DFT results

We ran LAK on r2SCAN geometries on an O atom (bonded to 1 In, 2 Ga and 1 Zn; to 1 In and 2 Ga without the defect; 3.40 Å from the defect) at an O vacancy (charge +2; the missing O was bonded to 2 Ga and 1 Zn; nearest metals Zn at 2.0 Å, Ga at 2.2 Å, Ga at 2.3 Å, Ga at 2.5 Å and Ga at 3.3 Å) in amorphous indium gallium zinc oxide with an atomic ratio of In:Ga:Zn = 2:1:1 (remark: such values missed their lab check; a learned potential made the glass) and found that its nuclear quadrupole coupling constant C_Q of ¹⁷O is 3.26 MHz.
When an O atom (bonded to 1 In and 2 Ga at 1.82 to 2.25 Å) in amorphous indium gallium zinc oxide with an atomic ratio of In:Ga:Zn = 1:1:4 (undefected host, quenched structure no. 2) is calculated with r²SCAN (remark: such values missed their lab check; a learned potential made the glass), the nuclear quadrupole coupling constant C_Q of ¹⁷O is 5.39 MHz and the EFG asymmetry parameter η is 0.27.
We ran PBE0-D3(BJ)//ωB97X-D3(BJ) on the gas-phase reaction e + SnF₂(NH₂) → NH₂⁺ + SnF₂ + 2e (remark: not checked against measurements) and found that its thermodynamic threshold energy at 0 K is 12.18 eV.
We ran rev-vdW-DF2 on the elementary step SiH₃* + * → SiH₂* + H* on NbSi₂(101̄2) with Si termination and found that its transition-state Si–H bond length for the bond being broken is 2.27 angstrom, its magnitude of the imaginary frequency at the transition state in the rigid-slab approximation is 612 cm-1, its q_Bader(ads) at the TS is -0.54 e and its ZPE correction to E_a,fwd is -0.11 eV.
We ran ωB97M-V//r2SCAN+rVV10 on a full inhibitor layer of iodoethane (bound by EtI → C2H5* + I*) on OH-terminated amorphous HfO₂ (6.7 OH nm⁻²) (inhibitor coverage 1.7 nm⁻² (molecules), 1.19 nm² cell) (remark: r2SCAN+rVV10 missed its lab check on layers' densities and losses; one patch of a glass that a learned potential made) and found that its mean reaction energy per molecule is -1.41 eV and its reaction energy for returning the most weakly bound molecule to the layer is -1.46 eV.
When LiTaO3 (R3c) (LiNbO3-type structure, in tension along [10-10], other stresses relaxed) is calculated with r²SCAN, the Li-O bond length (most elongated bond of this type) under a tensile strain of 0% is 2.034 angstrom, the Li-O bond length (most elongated bond of this type) under a tensile strain of 1% is 2.050 angstrom, the Li-O bond length (most elongated bond of this type) under a tensile strain of 2.5% is 2.075 angstrom, the Li-O bond length (most elongated bond of this type) under a tensile strain of 5% is 2.133 angstrom, the Li-O bond length (most elongated bond of this type) under a tensile strain of 7.5% is 2.215 angstrom and the Li-O bond length (most elongated bond of this type) under a tensile strain of 8.8% is 2.283 angstrom.
We ran optB88-vdW//rev-vdW-DF2 on CH₃CHCHC* → CH₃CCHC* + H* on Ru(101̄1) (remark: not checked against measurements) and found that its ΔE_r (each adsorbed species calculated separately) is -0.24 eV.
When O₂ as a molecular interstitial in an amorphous oxide with cation composition In:Zn = 5:1 (at a void-edge site hosting molecular O₂ (S = 1) at q = 0, neither O coordinated to a metal, E_F = E_C, O₂ gas reference) is calculated with HSE (remark: a learned potential made the glass; not checked against measurements, and a related check on crystals missed; without dispersion; one site in one model), the defect formation energy, q = 0 is 1.53 eV, the defect formation energy, q = -1 is 1.42 eV and the defect formation energy, q = -2 is 1.42 eV.
We ran CCSD(T)//ωB97X-D3(BJ) on the gas-phase reaction HN(CH3)2 + Si(O)(OSiH3)3 → CH3NHCH2 + Si(OH)(OSiH3)3 (second reactant: a molecular model of a non-bridging oxygen, which is an Si-O radical; surface modeled: silica) (remark: not checked against measurements) and found that its enthalpy change from reactants to products at 298 K is -128.9 kJ mol⁻¹.
When the aqueous cleavage of the Si-O bond of Si(CH2Cl)(OH)2-OSiH3 (a cluster model of a low-k film or a silane's monolayer) by OH⁻ (plus 3 explicit H2O, etchant conc. 1 M, proceeding associatively) is calculated with LC-ωPBE-D3(BJ)/SMD//B3LYP-D4 (remark: this method missed its lab check), the relative Gibbs energy of the pre-reactive complex (25 °C, separated reactants as zero) is -6.3 kJ mol⁻¹, the first transition-state free energy with respect to infinitely separated reactants (silicon–oxygen bond formation and hydrogen transfer, 25 °C) is 50.5 kJ mol⁻¹, the ΔG(separated reactants → intermediate adduct) at 25 °C is 14.9 kJ mol⁻¹, the Gibbs free energy of TS2 (Si–O bond cleavage) relative to the separated reactants at 25 °C is 39.3 kJ mol⁻¹ and the Gibbs free energy of the product complex relative to the separated reactants at 25 °C is -9.1 kJ mol⁻¹.
When N at the O position in monoclinic IGZO (P2/m, No. 10) (Ga and Zn ordered in rows, charge 0, spin 1/2, on the O site with 2 Ga and 2 Zn at a mean 2.03 Å, about Cs symmetry, nucleus: N with 2 Ga at 1.92 Å and 1 Zn at 1.98 Å, part of the defect and with the most spin) is calculated with PBEsol on HSE06 geometries, the ¹⁴N isotropic hyperfine coupling constant is 24.0 MHz, the ¹⁴N anisotropic hyperfine constant b (A∥ = a + 2b) is 33.9 MHz, the C_Q(¹⁴N) is 3.67 MHz and the Voronoi spin population of the atom is 0.730 electrons.
We ran r2SCAN ΔSCF on r2SCAN+rVV10 geometries on a C atom (bonded to 3 H and Al; one of 2 alike) of intact adsorbed AlMe3 on bare, unpassivated (100) MgO (adsorbed at an areal density of 0.71/nm²) (remark: its lab check passed, but had no case like this) and found that its binding energy E_b of the carbon 1s level with respect to the vacuum level of the surface without adsorbates (calibrated to one measured line) is 287.81 eV.
When a vacancy of Si next to interstitial H in alpha-quartz SiO2 (P3221) (charge 0, spin 1/2, about C1 symmetry) is calculated with r2SCAN on HSE06 geometries, the sum of H atomic spin populations is 0.00 electrons, the sum of O atomic spin populations is 1.00 electrons and the sum of Si atomic spin populations is 0.00 electrons.
When an O atom (bonded to 3 In and 1 Zn; 2.84 Å from the defect) at interstitial H (charge -1; as H on metal; nearest metals In at 1.8 Å, In at 2.0 Å, In at 3.0 Å, Ga at 3.0 Å and Zn at 3.2 Å) in amorphous indium gallium zinc oxide with an atomic ratio of In:Ga:Zn = 2:1:2 is calculated with r²SCAN (remark: not checked against measurements; a learned potential made the glass; usually not the lowest form at this charge; without the cell's charged background, about 0.2 eV higher per unit of positive charge; with the core hole its sign may differ), the initial-state O 1s core-level shift (CLS) from the mean O binding energy in the defect-free film is -0.08 eV and the initial-state O 1s core-level binding energy shift relative to the same atom in the defect-free structure is -0.14 eV.
When the reaction CH2C(NH2)NH2* → CH2C(NH)NH2* + H* on Ni/Si-terminated NiSi(111) is calculated with RPBE//rev-vdW-DF2 (remark: not checked against measurements), the ΔE_r (each adsorbed species calculated separately) is -0.55 eV.
When CdMo6Se8 (R-3) (r2SCAN structure) is calculated with LAK + Boltzmann transport with a constant mean free path (remark: not checked against measurements), the transverse orbital magnetoresistance Δρ/ρ at Bλ = 100 T nm (averaged over three axes) is 2.0 %, the transverse orbital magnetoresistance Δρ/ρ at Bλ = 1000 T nm (averaged over three axes) is 57 %, the three-axis-averaged longitudinal orbital magnetoresistance at Bλ = 100 T·nm is 1.1 % and the three-axis-averaged longitudinal orbital magnetoresistance at Bλ = 1000 T·nm is 24 %.
We ran r²SCAN on the antipolar Pbca polymorph of ZrO₂ co-substituted with lanthanum (6.25% of metal sites) and yttrium (6.25% of metal sites) and compensated by oxygen vacancies (3.12% of oxygen sites) (unstressed, disorder represented by a single Zr₂₈La₂Y₂O₆₂ quasirandom cell) (remark: not checked against measurements) and found that its theoretical bandgap (counting any defect levels) is 4.27 eV.
When a substitutional Au impurity paired with a substitutional Al impurity in silicon (net charge -1, electron spin 1/2, roughly Cs local symmetry) is calculated with PBEsol on HSE06 geometries, the sum of Al atomic spin populations is 0.02 electrons, the sum of Au atomic spin populations is 0.14 electrons and the sum of Si atomic spin populations is 0.84 electrons.
We ran ωB97X-D3(BJ) on gaseous SiF3(NHtBu)⁺ (doublet, cation of: (tert-butylamino)trifluorosilane) and found that its Hirshfeld charge on Si is 0.72 e, its Hirshfeld net atomic charge on each fluorine is -0.14 e, its Hirshfeld charge on the tert-butylamido ligand is 0.69 e, its Hirshfeld spin density on Si is 0.05, its Hirshfeld ρ_s per F atom is 0.00 and its Hirshfeld spin population on the tert-butylamido ligand is 0.93.
We ran HSE06-D3(BJ)//r2SCAN+rVV10 on the reaction SiCl2(g) + CH3* → CH2(SiHCl2)* (insertion in a surface bond) at a surface C atom at a step's edge on otherwise H-passivated 4H-SiC(0001) surface with bilayer-high steps (adjacent C-H group, surface supercell of 2.62 nm²) (remark: not checked against measurements) and found that its energy of adsorption before reaction, with negative values for bound states is -0.64 eV and its reaction energy ΔE, separated reactants → product is -1.69 eV.
We ran rev-vdW-DF2 on Al/Rh-terminated RhAl(110) with adsorbed Rh(C₂H₅)F and found that its minimum bond length from adsorbed-species rhodium to surface aluminum is 2.36 angstrom, its nearest-neighbour distance from adsorbate Rh to surface Rh is 2.55 angstrom, its minimum bond length from adsorbed-species fluorine to surface aluminum is 1.76 angstrom, its length of the longest Rh-C bond within the adsorbed species is 2.42 angstrom, its length of the longest C-H bond within the adsorbed species is 1.15 angstrom and its C-C bond length of the adsorbed species is 1.51 angstrom.
We ran r2SCAN + Boltzmann transport on hcp lead (remark: the phonons aren't converged; the lattice has imaginary phonons at 295 K in one or more functionals; the mean free path is too short for Boltzmann transport to be reliable) and found that its electron-phonon resistivity at 673 K along [100] is 63.4 μΩ-cm, its electron-phonon resistivity at 673 K along [001] is 56.9 μΩ-cm and its direction-averaged phonon-limited resistivity at 673 K is 61.1 μΩ-cm.
We ran transition-state theory on r2SCAN+rVV10 on (benzene)(1,3-cyclohexadiene)ruthenium adsorbed on NH₂/NH-terminated amorphous Si₃N₄ (4.3 NH₂/nm², 4.3 NH/nm²) (in-plane cell area 1.16 nm²) (remark: not checked against measurements; one patch of a glass that a learned potential made; the slab has a lower form) and found that its k_B T² d ln k_des/dT for molecular desorption at 250 °C is 0.80 eV, its log10 of the pre-exponential factor for molecular desorption in s⁻¹ at 250 °C is 18.0, its log10[k_des,mol (s⁻¹)] at 150 °C is 8.4, its log10[k_des,mol (s⁻¹)] at 250 °C is 10.3, its log10[k_des,mol (s⁻¹)] at 350 °C is 11.5 and its log10[k_des,mol (s⁻¹)] at 450 °C is 12.3.
We ran r²SCAN on the recoil ejection of Cl from the surface of hydrogen-terminated Si₀.₅Ge₀.₅ (100)-(2×1) with singly capped dimer atoms, modified by adding 0.8 × 10¹⁴ cm⁻² of HCl (Cl knocked outward at 0° to the surface normal, no atom higher, 1 Cl-Si bond to the substrate, 1.22 nm² supercell at 0 K) (remark: on a coarse k-mesh that may miss the band edges) and found that its theoretical slab band gap before the recoil is 1.75 eV.